Simulation summary

At the r2SCAN+rVV10 level, KNiF4 (Pbam) shows a mass density of 3.64 g/cm³, a decomposition energy (negative if stable) of 45 meV atom⁻¹ and an E$_{coh}$ per atom of 3.99 eV per atom.